Task: estimate the r2SCAN result for CaCl$_{3}$Tl in Pm$\bar{3}$m.
Answer: lowest zone-center optical phonon frequency (negative if imaginary) -42.34 1/cm

Q: What does GFN1-xTB (tight binding) give for wurtzite Si$_{0.5}$Ge$_{0.5}$?
A: The lowest zone-center optical phonon frequency (negative if imaginary) is 62.07 1/cm.